| Crystal | Symmetry | Method | Result |
|---|---|---|---|
| C12H10Cl2N2 | No. 2 | r2SCAN+rVV10 shifted to the HSE06 gap | long-wavelength refractive index 1.86; optical permittivity ε_opt 3.46; 589 nm refractive index 1.93; zero-frequency electronic birefringence Δn(0) 0.559; 589 nm birefringence 0.667; Abbe's number 16 |
| Rb3BaPu2O9 | Cm | r2SCAN shifted to the HSE06 gap | long-wavelength refractive index 2.08; optical permittivity ε_opt 4.34; 589 nm refractive index 2.20; zero-frequency electronic birefringence Δn(0) 0.063; 589 nm birefringence 0.080; absorption threshold for vertical transitions at α = 1 μm⁻¹ 2.48 eV |
| LiGaSnSe4 | No. 82 | r2SCAN+rVV10 shifted to the HSE06 gap | long-wavelength refractive index 2.51; optical permittivity ε_opt 6.32; 589 nm refractive index 2.74; zero-frequency electronic birefringence Δn(0) 0.022; 589 nm birefringence 0.051; absorption threshold for vertical transitions at α = 1 μm⁻¹ 2.65 eV |
| Fr2NaAcI6 | No. 225 | r2SCAN+rVV10 shifted to the HSE06 gap | long-wavelength refractive index 1.86; optical permittivity ε_opt 3.47; 589 nm refractive index 1.92; Abbe's number 22; absorption threshold for vertical transitions at α = 1 μm⁻¹ 4.77 eV; calculated absorption onset energy minus bandgap 0.26 eV |
| C4H6CdO6 | P-1 | r2SCAN+rVV10 shifted to the HSE06 gap | long-wavelength refractive index 1.67; optical permittivity ε_opt 2.80; 589 nm refractive index 1.70; zero-frequency electronic birefringence Δn(0) 0.313; 589 nm birefringence 0.344; Abbe's number 31 |
| LuVO4 | No. 63 | r2SCAN shifted to the HSE06 gap | long-wavelength refractive index 1.98; optical permittivity ε_opt 3.93; 589 nm refractive index 2.03; zero-frequency electronic birefringence Δn(0) 0.073; 589 nm birefringence 0.073; Abbe's number 28 |
| C6H22N2O6P2 | No. 14 | r2SCAN+rVV10 shifted to the HSE06 gap | long-wavelength refractive index 1.57; optical permittivity ε_opt 2.45; 589 nm refractive index 1.58; zero-frequency electronic birefringence Δn(0) 0.023; 589 nm birefringence 0.023; Abbe's number 75 |
| KGaAs2O7 | P-1 | r2SCAN shifted to the HSE06 gap | long-wavelength refractive index 1.70; optical permittivity ε_opt 2.89; 589 nm refractive index 1.72; zero-frequency electronic birefringence Δn(0) 0.030; 589 nm birefringence 0.031; Abbe's number 50 |
| PbInCrF6 | No. 163 | r2SCAN+U shifted to the HSE06 gap | long-wavelength refractive index 1.83; optical permittivity ε_opt 3.35; 589 nm refractive index 1.90; zero-frequency electronic birefringence Δn(0) 0.049; 589 nm birefringence 0.060; Abbe's number 15 |
| Ba2(Se2O5)(SeO3) | No. 2 | r2SCAN shifted to the HSE06 gap | long-wavelength refractive index 1.76; optical permittivity ε_opt 3.11; 589 nm refractive index 1.80; zero-frequency electronic birefringence Δn(0) 0.101; 589 nm birefringence 0.116; Abbe's number 34 |
| Tl2CeAcS4 | P2/m | r2SCAN+rVV10 shifted to the HSE06 gap | long-wavelength refractive index 2.29; optical permittivity ε_opt 5.27; 589 nm refractive index 2.38; zero-frequency electronic birefringence Δn(0) 0.006; 589 nm birefringence 0.008; Abbe's number 21 |
| Rb2Ge2Se5 | No. 15 | r2SCAN+rVV10 shifted to the HSE06 gap | long-wavelength refractive index 2.24; optical permittivity ε_opt 5.03; 589 nm refractive index 2.41; zero-frequency electronic birefringence Δn(0) 0.036; 589 nm birefringence 0.055; absorption threshold for vertical transitions at α = 1 μm⁻¹ 2.76 eV |
| SrPtF6 | R-3 | r2SCAN shifted to the HSE06 gap | long-wavelength refractive index 1.57; optical permittivity ε_opt 2.47; 589 nm refractive index 1.59; zero-frequency electronic birefringence Δn(0) 0.019; 589 nm birefringence 0.020; Abbe's number 52 |
| BaLaAgSe3 | No. 62 | r2SCAN+rVV10 shifted to the HSE06 gap | long-wavelength refractive index 2.63; optical permittivity ε_opt 6.92; 589 nm refractive index 2.91; zero-frequency electronic birefringence Δn(0) 0.023; 589 nm birefringence 0.027; absorption threshold for vertical transitions at α = 1 μm⁻¹ 2.28 eV |
| InB3O6 | No. 72 | r2SCAN shifted to the HSE06 gap | long-wavelength refractive index 1.76; optical permittivity ε_opt 3.08; 589 nm refractive index 1.78; zero-frequency electronic birefringence Δn(0) 0.063; 589 nm birefringence 0.069; Abbe's number 56 |
| Sr2CaUP4 | P2/m | r2SCAN+rVV10 shifted to the HSE06 gap | long-wavelength refractive index 3.24; optical permittivity ε_opt 10.5; 589 nm refractive index 3.70; zero-frequency electronic birefringence Δn(0) 0.350; 589 nm birefringence 0.801; absorption threshold for vertical transitions at α = 1 μm⁻¹ 1.07 eV |
| Rb2MgNp2Se6 | No. 12 | r2SCAN+rVV10 shifted to the HSE06 gap | long-wavelength refractive index 2.25; optical permittivity ε_opt 5.07; 589 nm refractive index 2.41; zero-frequency electronic birefringence Δn(0) 0.205; 589 nm birefringence 0.297; absorption threshold for vertical transitions at α = 1 μm⁻¹ 2.63 eV |
| In5S5Cl | No. 11 | r2SCAN shifted to the HSE06 gap | long-wavelength refractive index 2.63; optical permittivity ε_opt 6.93; 589 nm refractive index 2.91; zero-frequency electronic birefringence Δn(0) 0.106; 589 nm birefringence 0.245; absorption threshold for vertical transitions at α = 1 μm⁻¹ 2.07 eV |
| Ra2LaMoO6 | No. 12 | r2SCAN+U shifted to the HSE06 gap | long-wavelength refractive index 2.20; optical permittivity ε_opt 4.84; 589 nm refractive index 2.28; zero-frequency electronic birefringence Δn(0) 0.044; 589 nm birefringence 0.040; absorption threshold for vertical transitions at α = 1 μm⁻¹ 3.06 eV |
| BaAg2Se2 | P-3m1 | r2SCAN+rVV10 shifted to the HSE06 gap | long-wavelength refractive index 2.62; optical permittivity ε_opt 6.88; 589 nm refractive index 2.90; zero-frequency electronic birefringence Δn(0) 0.025; 589 nm birefringence 0.003; absorption threshold for vertical transitions at α = 1 μm⁻¹ 1.66 eV |
| Ca2PdO4 | No. 55 | r2SCAN shifted to the HSE06 gap | long-wavelength refractive index 2.29; optical permittivity ε_opt 5.26; 589 nm refractive index 2.43; zero-frequency electronic birefringence Δn(0) 0.211; 589 nm birefringence 0.240; absorption threshold for vertical transitions at α = 1 μm⁻¹ 2.81 eV |
| RuOsTe4 | No. 10 | r2SCAN shifted to the HSE06 gap | long-wavelength refractive index 3.93; optical permittivity ε_opt 15.4; 589 nm refractive index 4.87; zero-frequency electronic birefringence Δn(0) 0.364; 589 nm birefringence 0.940; absorption threshold for vertical transitions at α = 1 μm⁻¹ 1.74 eV |
| LaTaON2 | No. 1 | r2SCAN shifted to the HSE06 gap | long-wavelength refractive index 2.79; optical permittivity ε_opt 7.78; 589 nm refractive index 3.05; zero-frequency electronic birefringence Δn(0) 0.114; 589 nm birefringence 0.168; absorption threshold for vertical transitions at α = 1 μm⁻¹ 2.58 eV |
| MgCdS2 | No. 31 | r2SCAN shifted to the HSE06 gap | long-wavelength refractive index 2.26; optical permittivity ε_opt 5.09; 589 nm refractive index 2.37; zero-frequency electronic birefringence Δn(0) 0.082; 589 nm birefringence 0.100; Abbe's number 14 |